## Ga5In3Sb8 (space group P3m1, #156)
DFT-PBEsol results
K_0: 47 GPa

## CaLaNi2As2 (space group P-3m1)
SevenNet-0 (machine-learned potential) results
K_0: 76 GPa

## BiLi2Na (space group R3m, #160)
PET-OMat-S (machine-learned potential) results
K_0: 15 GPa

## Ti5Ta (space group P-62m)
DFT-HSE06 results
remark: doubtful: the cell is unstable against strain in DFT
K_0: 138 GPa

## Al4C2SSe (space group I-4)
DFT-PBEsol results
K_0: 111 GPa

## RhPd3Zn4 (space group P4/mmm)
DFT-PBEsol results
K_0: 177 GPa

## AlAg4 (space group C2/m, #12)
DFT-PBEsol results
K_0: 119 GPa

## SrBe2P2 (space group P-3m1)
DFT-PBEsol results
K_0: 80 GPa

## Au2Na4PSb (space group Amm2, #38)
DFT-PBEsol results
K_0: 32 GPa

## PbCdTl2Br6 (space group R3, #146)
DFT-PBEsol results
K_0: 24 GPa

## PtPdMg2Sr2Si4 (space group C222, #21)
PET-OMat-S (machine-learned potential) results
K_0: 77 GPa

## CaRh3Ga2 (space group P6/mmm)
PET-OMAD-S (machine-learned potential) results
K_0: 138 GPa